Computed values

AlBrI2 in Cm, monoclinic was studied in HSE06+D3(BJ), where its calculated largest eigenvalue gap in the neighborhood of the Fermi level equals 3.355 eV and its calculated E_gap (HOMO-LUMO) equals 3.355 eV. Within rVV10, PbMn2Br6 in C2/m is found to have a volume per atom of 30 Å³/atom. Within PBEsol, a neutral Ga vacancy (site 5 of 5) in Ga5N2P3 in Cm (30-atom cell, from the pure elements) is found to have an E_form of 2.6 eV. CuSbS3 in C2/m, monoclinic was studied in MACE-MPA-0 (machine-learned potential), where its ΔEf equals 0.0 eV/atom. ordered GaSe0.75S0.25 in Cm, monoclinic was studied in vdW-DF2 (remark: doubtful: it includes the strain energy of another functional's geometry), where its ΔEf equals -0.6 eV/atom. A neutral C vacancy (site 1 of 4) in Ta2TiC3 in Pmmm (48-atom cell, from the pure elements) was studied in PET-MAD-S 1.6 (machine-learned potential), where its E_form equals 1.0 eV. Within HSE06, IrPt2Al4 in C2/m is found to have a volume per atom of 15 Å³/atom. Within SevenNet-0 (machine-learned potential), Co2Pd2Ni5 in C2/m is found to have a ΔEf of 0.1 eV/atom. Within PBEsol, Bi substituting for Y (next to 6 Se) in Y4Se3S in Pm-3m (1 in 16) is found to have a substitution energy E_sub of 4.1 eV. Lu substituting for Y in Y2Pt2Bi in P4/mbm (1 in 12) was studied in HSE06 (remark: doubtful), where its density of states N(E) averaged over approximately EF ± 0.4 eV equals 0.316 states/eV per atom. TaNbCo4Ga2 in P4/mmm, tetragonal was studied in SCAN, where its density of states N(E) averaged over approximately EF ± 0.4 eV equals 0.256 states/eV per atom, its DOS spin polarization near EF equals 70.72 %, its highest spin moment of any atom equals 1.167 Bohr magnetons and its enthalpy of mixing ΔH_mix from the Fm-3m end members TaCo2Ga and NbCo2Ga equals -0.473 meV atom⁻¹. Mn_{Cu} in W2CoPt4Cu in Pmmm, orthorhombic (substituted fraction x = 1/4) was studied in r²SCAN (remark: doubtful), where its net spin magnetization integrated over the cell equals 0.294 Bohr magnetons. Within r²SCAN, F_{O} (site 3 of 3) in Sc6O5 in C2/m, monoclinic (substituted fraction x = 1/15) is found to have a density of states N(E) averaged over approximately EF ± 0.4 eV of 0.480 states/eV per atom. Within HSE06, neutral Rh_{V} in VRh7 in Fm-3m, cubic (32-site supercell) is found to have a density of states N(E) averaged over approximately EF ± 0.4 eV of 0.803 states/eV per atom. Within HSE06, TaRhGe in Pnma, orthorhombic is found to have a density of states N(E) averaged over approximately EF ± 0.4 eV of 0.214 states/eV per atom. Ge_{N} in PNF2 in Cmc21, orthorhombic (substituted fraction x = 1/8) was studied in rVV10, where its net spin magnetization integrated over the cell equals 1 Bohr magnetons and its highest spin moment of any atom equals 0.292 Bohr magnetons.